Task: estimate the DD-r2SCAN result for a lanthanum–tantalum defect pair (LaZr–TaHf) in HZO (HfZrO4) (space group Pc) (ordered alloy, lowest-energy configuration for each charge state) (remark: not checked against measurements).
Answer: relaxation volume ΔV_rel of the 0 charge state 10.1 Å³, slope of the defect formation energy versus biaxial strain in the (001) plane (tensile positive) for charge state 0 -199 meV/% and ∂E_form/∂ε for [100] uniaxial loading with free lateral relaxation, tensile strain positive, charge 0 -57 meV/%

Task: estimate the DFT (r2SCAN) result for the V_Al–B complex in titanium aluminum nitride (Ti2AlN) (space group P6_3/mmc) (B with 6 Al and 6 Ti neighbors) (remark: rough, from a coarse k-mesh).
Answer: Ω_rel -7.4 Å³